DFT results

- scandium zinc selenide (Sc<sub>6</sub>ZnSe<sub>5</sub>) in C2/m, no. 12, (010) surface plane, slab thickness = 17.2 Å: PET-OMat-S (machine-learned potential) surface energy per unit area 0.78 J m⁻²
- Mg-Ga compound Mg<sub>2</sub>Ga in P6<sub>3</sub>/mmc, no. 194, (0001) surface plane, slab thickness = 7.2 Å: optB86b-vdW surface energy per unit area 0.71 J m⁻²
- Ba-Au-In compound Ba<sub>8</sub>AuIn<sub>2</sub> in C2/m, no. 12, (001) surface plane, slab thickness = 7.6 Å: GGA-PBEsol surface energy per unit area 0.51 J m⁻²
- Mg3AuAg2 in P4/mmm, (101) surface, 9.3 Å film: mBEEF (remark: doubtful: it includes the strain energy of another functional's geometry) surface energy per unit area 1.10 J m⁻²
- Ti6MoCu in I4/mmm, (100) surface, 10.7 Å film: r²SCAN surface energy per unit area 1.93 J m⁻²
- TiPo in P63/mmc, (10-10) surface, 9.7 Å film: LDA (remark: doubtful: it includes the strain energy of another functional's geometry) surface energy per unit area 0.70 J m⁻²
- InGa3P3Sb in P3m1, (11-20) surface, 4.0 Å film: HSE (remark: doubtful: it includes the strain energy of another functional's geometry) surface energy per unit area 0.44 J m⁻²
- Mg-Ti-Pt compound MgTi<sub>2</sub>Pt<sub>2</sub> in P4/mbm, no. 127, (100) surface plane, slab thickness = 3.8 Å: GGA-PBEsol surface energy per unit area 2.09 J m⁻²